| Formula | Space group | Theory | Remark | Direct absorption onset at α = 1 μm⁻¹ [eV] | Calculated excess of the optical onset over the energy gap [eV] | Direct absorption onset at α = 10 μm⁻¹ [eV] | Coefficient of direct absorption for 589 nm light [per μm] | Photovoltaic efficiency limit of a 0.5 μm film from direct optical transitions [%] |
|---|---|---|---|---|---|---|---|---|
| Cs<sub>3</sub>CaCd<sub>2</sub>Br<sub>9</sub> | P-3m1, No. 164 | r2SCAN+rVV10 shifted to the HSE06 gap | - | 3.56 | 0.32 | 4.81 | 0.00 | 1.1 |
| TlGdCu2F8 | I422 | r2SCAN shifted to the HSE06 gap | - | 3.86 | 0.06 | 3.94 | 0.00 | 0.2 |
| C<sub>8</sub>H<sub>8</sub>Cl<sub>2</sub>CoN<sub>2</sub>S<sub>2</sub> | C2/c, No. 15 | r2SCAN+rVV10 shifted to the HSE06 gap | - | 2.95 | 0.02 | 2.99 | 0.00 | 4.8 |
| Ga(NH<sub>3</sub>)<sub>2</sub>Cl<sub>3</sub> | C2/m, No. 12 | r2SCAN+rVV10 shifted to the HSE06 gap | - | 5.39 | 0.55 | 6.09 | 0.00 | 0.0 |
| AgGaCl<sub>4</sub> | I-4, No. 82 | r2SCAN+rVV10 shifted to the HSE06 gap | - | 4.85 | 0.07 | 5.91 | 0.00 | 0.0 |
| Cs<sub>3</sub>VBr<sub>6</sub> | R-3c, No. 167 | r2SCAN+U+rVV10 shifted to the HSE06 gap | - | 3.31 | 0.46 | 3.86 | 0.00 | 2.7 |
| rhombohedral RbLi3(NO3)4 | R32, no. 155 | r2SCAN shifted to the HSE06 gap | - | 5.38 | 0.65 | 6.32 | 0.00 | 0.0 |
| AlTiTaO<sub>6</sub> | P-31c, No. 163 | r2SCAN shifted to the HSE06 gap | - | 4.31 | 0.33 | 4.50 | 0.00 | 0.0 |
| Cs3Pm2YS6 | C2/m | r2SCAN+rVV10 shifted to the HSE06 gap | 4f levels left out | 3.49 | 0.48 | 3.64 | 0.00 | 1.2 |
| C<sub>4</sub>H<sub>5</sub>CoN<sub>9</sub> | P2<sub>1</sub>/c, No. 14 | r2SCAN+rVV10 shifted to the HSE06 gap | - | 3.11 | 0.02 | 3.88 | 0.00 | 2.8 |
| C<sub>16</sub>H<sub>12</sub>N<sub>2</sub>O<sub>4</sub>PbS | P-1, No. 2 | r2SCAN+rVV10 shifted to the HSE06 gap | - | 3.11 | 0.03 | 4.02 | 0.00 | 2.7 |
| NaLiPbCl<sub>4</sub> | Imma, No. 74 | r2SCAN+rVV10 shifted to the HSE06 gap | - | 4.81 | 0.32 | 5.08 | 0.00 | 0.0 |
| KFe(SO5)(SO4) | P21/m | r2SCAN+U shifted to the HSE06 gap | - | 2.77 | 0.00 | 2.79 | 0.00 | 7.3 |
| K<sub>2</sub>CrOF<sub>5</sub> | Cmcm, No. 63 | r2SCAN+U shifted to the HSE06 gap | - | 5.11 | 0.95 | 5.43 | 0.00 | 0.0 |
| C<sub>11</sub>H<sub>7</sub>N | P2<sub>1</sub>, No. 4 | r2SCAN+rVV10 shifted to the HSE06 gap | - | 3.43 | 0.09 | 3.44 | 0.00 | 1.5 |
| C6H8BKN4 | Cmc21 | r2SCAN+rVV10 shifted to the HSE06 gap | - | 5.87 | 0.11 | 5.97 | 0.00 | 0.0 |